First-principles data

P-doped amorphous SiO2 (PSG) with eight Si atoms for every P atom (simulation cell Si$_{32}$P$_{4}$O$_{74}$), reaction Si-O + HF → Si-F + H-O of one molecule with one Si-O bond, one scissile bond of 1.63 Å selected for a low-lying transition state, with 4 O around the target Si and 2 Si around the leaving O, whose other bond is at 127° to it
functional: transition-state theory on r2SCAN+rVV10
remark: not checked against measurements; the glass is a bond-switching model; no tunnelling or back reaction
log10 of the pre-exponential factor in s⁻¹ at 25 °C, including the zero-point contribution: 13.2
log10 of the first-order rate constant in s⁻¹ at 400 °C for a molecule adjacent to the bond: 5.8
log10 of the reaction rate per bond in s⁻¹ at 400 °C, in equilibrium with the gas at 1 bar: 2.6
log10 of the pre-exponential factor in s⁻¹ at 400 °C, including the zero-point contribution: 12.4
log10 of the first-order rate constant in s⁻¹ at 900 °C for a molecule adjacent to the bond: 8.3
log10 of the reaction rate per bond in s⁻¹ at 900 °C, in equilibrium with the gas at 1 bar: 4.0

amorphous SiCN:H dielectric whose H atomic fraction is 39% (represented by Si$_{36}$N$_{22}$C$_{28}$H$_{54}$), reaction Si-H + H2O → Si-OH + H2 of one molecule with one Si-H bond, one representative 1.49 Å bond, attacked Si coordinated by 1 H and 3 C, leaving H by 1 Si
functional: transition-state theory on r2SCAN+rVV10
remark: not checked against measurements; the glass is a bond-switching model; no tunnelling or back reaction
log10 of the pre-exponential factor in s⁻¹ at 25 °C, including the zero-point contribution: 14.2
log10 of the first-order rate constant in s⁻¹ at 400 °C for a molecule adjacent to the bond: -0.1
log10 of the reaction rate per bond in s⁻¹ at 400 °C, in equilibrium with the gas at 1 bar: -5.0
log10 of the pre-exponential factor in s⁻¹ at 400 °C, including the zero-point contribution: 13.0
log10 of the first-order rate constant in s⁻¹ at 900 °C for a molecule adjacent to the bond: 5.1
log10 of the reaction rate per bond in s⁻¹ at 900 °C, in equilibrium with the gas at 1 bar: -0.5

a-Si$_{2}$N$_{2}$O, reaction Si-N + HBr → Si-Br + H-N of one molecule with one Si-N bond, one 1.73 Å bond picked for low TS energy and forming Si–N–Si angles of 93° and 156°, with 1 O and 3 N on the attacked Si and 3 Si on the leaving N
functional: transition-state theory on r2SCAN+rVV10
remark: not checked against measurements; a learned potential made the glass; the highest of 2 saddles; rough, as the saddle's unstable mode wasn't resolved; the attacked bond doesn't fully break; a higher saddle may lie on the way; no tunnelling or back reaction
log10 of the pre-exponential factor in s⁻¹ at 25 °C, including the zero-point contribution: 11.5
log10 of the first-order rate constant in s⁻¹ at 400 °C for a molecule adjacent to the bond: 8.3
log10 of the reaction rate per bond in s⁻¹ at 400 °C, in equilibrium with the gas at 1 bar: -4.6
log10 of the pre-exponential factor in s⁻¹ at 400 °C, including the zero-point contribution: 11.9
log10 of the first-order rate constant in s⁻¹ at 900 °C for a molecule adjacent to the bond: 9.9
log10 of the reaction rate per bond in s⁻¹ at 900 °C, in equilibrium with the gas at 1 bar: -0.6

Si$_{22}$C$_{22}$O$_{33}$H$_{66}$ supercell representing low-k OSG (SiCOH) with one terminal methyl per Si, reaction Si-O + HBr → Si-Br + H-O of one molecule with one Si-O bond, one site selected for low final-state energy, d(Si–O) = 1.65 Å, ∠Si–O–Si = 128°, attacked Si with 3 O and 1 C neighbors, leaving O with 2 Si
functional: transition-state theory on r2SCAN+rVV10
remark: not checked against measurements; the glass is a bond-switching model; rough, as the saddle's unstable mode wasn't resolved; no tunnelling or back reaction
log10 of the pre-exponential factor in s⁻¹ at 25 °C, including the zero-point contribution: 10.6
log10 of the first-order rate constant in s⁻¹ at 400 °C for a molecule adjacent to the bond: 1.8
log10 of the reaction rate per bond in s⁻¹ at 400 °C, in equilibrium with the gas at 1 bar: -4.1
log10 of the pre-exponential factor in s⁻¹ at 400 °C, including the zero-point contribution: 11.2
log10 of the first-order rate constant in s⁻¹ at 900 °C for a molecule adjacent to the bond: 6.0
log10 of the reaction rate per bond in s⁻¹ at 900 °C, in equilibrium with the gas at 1 bar: -0.1

OSG (SiCOH) with two methyl groups per three Si atoms (modeled as Si$_{27}$C$_{18}$O$_{45}$H$_{54}$), reaction Si-CH3 + NH3 → Si-NH2 + CH4 of one molecule with one Si-CH3 bond, one site picked for a low-lying TS, d(Si–C) = 1.83 Å, attacked Si bound to 3 O + 1 C, leaving C to 3 H + 1 Si, ∠Si–C–X = 110°, 110°, 113°
functional: transition-state theory on r2SCAN+rVV10
remark: not checked against measurements; the glass is a bond-switching model; no tunnelling or back reaction
log10 of the pre-exponential factor in s⁻¹ at 25 °C, including the zero-point contribution: 16.0
log10 of the first-order rate constant in s⁻¹ at 400 °C for a molecule adjacent to the bond: 3.2
log10 of the reaction rate per bond in s⁻¹ at 400 °C, in equilibrium with the gas at 1 bar: -7.5
log10 of the pre-exponential factor in s⁻¹ at 400 °C, including the zero-point contribution: 14.4
log10 of the first-order rate constant in s⁻¹ at 900 °C for a molecule adjacent to the bond: 7.5
log10 of the reaction rate per bond in s⁻¹ at 900 °C, in equilibrium with the gas at 1 bar: -1.7